Calculated properties

r2SCAN meta-GGA predicts that a neutral Cu vacancy (next to 2 Al and 10 Cu) in Cu7Al [Fm-3m] (32-atom cell) has an electronic DOS in a window of about ±0.4 eV centered on the Fermi energy of 0.285 states/eV per atom.
vdW-DF-C09 gives Co replacing Mo (Co(Mo)) in beta-Mn-type Mo3Al2C (1 of 12 replaced) an electronic DOS in a window of about ±0.4 eV centered on the Fermi energy of 0.640 states/eV per atom.
r2SCAN meta-GGA predicts that intermetallic PdAu6Sn [P-6m2] has an electronic DOS in a window of about ±0.4 eV centered on the Fermi energy of 0.308 states/eV per atom.
r2SCAN meta-GGA predicts that the (110) surface of MgRuCoGe (magnesium ruthenium cobalt germanide) [F-43m] (d_slab = 6.3 Å) (remark: doubtful: the cells may be in different spin or electronic states, so their differences needn't come from the stated change) has a mean nearest-neighbour (NN) spacing of 2.507 Å, a slab thickness d between the centres of the outermost atoms of 5.194 Å and a shortest nearest-neighbor distance of 2.449 Å.
DFT-LDA predicts that the (11-20) surface of Mg2 S1 Te4 Zn3 [R3m] (d_slab = 4.3 Å) has a VBM depth below vacuum of 5.68 eV.
HISS+SOC predicts that an isolated sheet of As1 Se2 [C2/m] (number of layers: 1) has a conduction band minimum below the vacuum level of 3.92 eV.
DFT (PBEsol) predicts that Al replacing Zn (Al(Zn)) (site 2 of 2) in ordered Cd0.25Zn0.75O [R-3m] (Al doping level: 16.7%) has a theoretical highest occupied to lowest unoccupied eigenvalue gap of 0.000 eV.
HSE06 hybrid DFT gives a slab model of the (110) surface of ordered PdIn0.5Al0.5 (about 9 Å thick, with hafnium in place of the outermost aluminum) a theoretical band-gap energy of 0.00 eV.
sX-LDA predicts that the (11-20) surface of Ca2MgO3 (calcium magnesium oxide) [P-3m1] (d_slab = 9.7 Å) has a theoretical band-gap energy of 3.41 eV.
HSE06 hybrid DFT gives HgZn4S2Te3 [Cm] an average volume per atom of 26.1 Å³/atom.
HSE06 hybrid DFT predicts that neutral H in an interstitial position (H(i)) in intermetallic PdAu14In [Amm2] (supercell of 32 atoms) has an electronic DOS in a window of about ±0.4 eV centered on the Fermi energy of 0.238 states/eV per atom.
DFT (PBEsol) gives N replacing C (N(C)) in C1 Hf2 Sb1 [R-3m] (1 of 7 replaced) an electronic DOS in a window of about ±0.4 eV centered on the Fermi energy of 0.565 states/eV per atom.
r2SCAN meta-GGA gives ordered Ga0.7Al0.3 [P-1] an electronic DOS in a window of about ±0.4 eV centered on the Fermi energy of 0.358 states/eV per atom.
PET-OMat-S (machine-learned potential) predicts that neutral antisite Zr on the Rh sublattice (Zr(Rh)) in ZrRhCuSi2 (zirconium rhodium copper silicide) [I-4m2] (25-atom cell, chemical potentials of the pure elements) has a formation enthalpy of 2.11 eV.
r2SCAN meta-GGA predicts that Te replacing Sb (Te(Sb)) in BaCuSb (barium copper antimonide) [P63/mmc] (1 of 8 replaced) has a theoretical highest occupied to lowest unoccupied eigenvalue gap of 0.000 eV.
DFT (PBEsol) gives intermetallic TiCoNi6 [P4/mmm] a magnetic moment of 0.44 μB per atom.